DFT results

GeSi5 (P2/c, monoclinic), (001) surface, hydrogen-terminated film, 12.3 Å thick / HSE06 (remark: doubtful: the cells may differ in a second way, such as a distortion that only some of them made, so their differences needn't come from the stated change) / surface formation energy with respect to the bulk and H2 molecules 0.285 J/m²
Ge2Sn (I41/amd, tetragonal), (001) surface, hydrogen-terminated film, 9.0 Å thick / PET-MAD-S 1.6 (machine-learned potential) / surface formation energy with respect to the bulk and H2 molecules 0.597 J/m²